Computed values

## gaseous Pt(O2CH), name: (formato)platinum
ωB97M-V//ωB97X-D3(BJ) results
weight of Pt-centered 6s orbitals in the rearranged anion's excess-electron orbital: 49 %
weight of Pt-centered 5d orbitals in the rearranged anion's excess-electron orbital: 44 %
weight of O-centered 2p orbitals in the rearranged anion's excess-electron orbital: 4 %
r_rms of the excess-electron orbital (rearranged anion): 1.6 Å